Mg5 Pt1 Rh4 in P4/mmm by GGA-PBEsol → formation energy from the elements -0.48 eV atom⁻¹
In1 Pd2 Th2 in P4/mbm, (100)-oriented surface, 3.9 Å film by HSE03 → electron work function 3.22 eV
4Hc-TaSe2 in P63mc, I substituting for Se (site 2 of 4), 1 in 24 by rVV10 → substitutional energy -0.04 eV
Ag1 Co2 Sn4 in R-3m by PET-OMat-S (machine-learned potential) → K0 81 GPa
Al2 Ga4 In2 S4 Se3 Te1 in Cm by HSE06+D3(BJ) (remark: doubtful: it includes the strain energy of another functional's geometry) → mixing energy relative to Ga2AlInSe2S2 and Ga2AlInTe2S2 in the P3m1 structure 3.250 meV atom⁻¹
Ga3 La2 Pt4 Zn1 in P-4m2, neutral antisite platinum on the lanthanum sublattice (Pt(La)), 30-atom cell by HISS → DOS within ~0.4 eV of EF 0.448 states/eV per atom
Al1 As4 Ga1 In2 in P3m1, magnesium atom occupying an indium lattice site (Mg(In)) (site 1 of 2), 1 in 8 by GGA-PBEsol → calculated occupied-unoccupied gap 0.000 eV
Ir1 O4 Rb4 in C2/m, (010)-oriented surface, 6.5 Å film by LDA → electron affinity 0.60 eV